First-principles data

r2SCAN+rVV10 run on BiSn2Te (space group R-3m) finished: density = 7.70 g/cm³, E_hull (compound itself excluded from the hull) = 88 meV atom⁻¹, E_coh per atom = 3.05 eV per atom, N(EF) = 0.60 per eV per atom
r²SCAN run on FeMn3La2Si4 (space group P-4m2) finished: density = 5.65 g/cm³, E_hull (compound itself excluded from the hull) = 12 meV atom⁻¹, E_coh per atom = 4.68 eV per atom, N(EF) = 0.27 per eV per atom
r²SCAN run on TaW7 (space group P4/mmm) finished: density = 18.95 g/cm³, E_hull (compound itself excluded from the hull) = 0 meV atom⁻¹, E_coh per atom = 8.03 eV per atom, N(EF) = 0.31 per eV per atom
r²SCAN run on BiAgO3 (space group R-3) finished: density = 8.23 g/cm³, E_hull (compound itself excluded from the hull) = 61 meV atom⁻¹, E_coh per atom = 3.40 eV per atom, N(EF) = 0.15 per eV per atom [expt.: density = 8.18 g/cm³ (ilmenite-type, 296 K, from unit cell, neutron powder diffraction)]
r²SCAN run on NaGe2N3 (space group Cmc21) finished: density = 4.78 g/cm³, E_hull (compound itself excluded from the hull) = -124 meV atom⁻¹, E_coh per atom = 4.21 eV per atom
vdW-DF-cx run on Sn2Cu2Ba (space group C2/m) finished: density = 7.15 g/cm³, E_hull (compound itself excluded from the hull) = 15 meV atom⁻¹, N(EF) = 0.49 per eV per atom
r²SCAN run on Hf2O(AsO4)2 (space group C2/m) finished: density = 5.93 g/cm³, E_hull (compound itself excluded from the hull) = -17 meV atom⁻¹, E_coh per atom = 5.88 eV per atom
r²SCAN run on MgGd3O (space group Pm-3m) finished: density = 7.27 g/cm³, E_hull (compound itself excluded from the hull) = 36 meV atom⁻¹, E_coh per atom = 4.57 eV per atom, N(EF) = 0.73 per eV per atom
r2SCAN+U run on Sn3Co3Li4Sb2O16 (space group Cm) finished: density = 5.63 g/cm³, E_hull (compound itself excluded from the hull) = 31 meV atom⁻¹
r²SCAN run on In7Cd (space group Fm-3m) finished: density = 7.38 g/cm³, E_coh per atom = 2.22 eV per atom, N(EF) = 0.41 per eV per atom
r²SCAN run on Cu3Na3P2 (space group R-3m) finished: density = 3.65 g/cm³, E_hull (compound itself excluded from the hull) = -17 meV atom⁻¹, E_coh per atom = 3.12 eV per atom
r²SCAN run on Pt5Au4 (space group I4/mmm) finished: density = 20.07 g/cm³, E_hull (compound itself excluded from the hull) = 52 meV atom⁻¹, E_coh per atom = 4.63 eV per atom, N(EF) = 0.63 per eV per atom
r²SCAN run on BiLaF6 (space group Amm2) finished: density = 6.90 g/cm³, E_hull (compound itself excluded from the hull) = 22 meV atom⁻¹, E_coh per atom = 4.97 eV per atom
r²SCAN run on TcUC2 (space group Pnma) finished: density = 12.13 g/cm³, E_hull (compound itself excluded from the hull) = -6 meV atom⁻¹, E_coh per atom = 7.01 eV per atom, N(EF) = 0.50 per eV per atom
r²SCAN run on Cd3Ba4Na (space group Pmmm) finished: density = 4.69 g/cm³, E_hull (compound itself excluded from the hull) = 23 meV atom⁻¹, E_coh per atom = 1.81 eV per atom, N(EF) = 0.89 per eV per atom
r²SCAN run on LaBO3 (space group R-3c) finished: density = 4.70 g/cm³, E_hull (compound itself excluded from the hull) = 66 meV atom⁻¹, E_coh per atom = 6.98 eV per atom [expt.: LaBO3 (high-temperature monoclinic, P21/m): density = 5.06 g/cm³ (directly measured density)]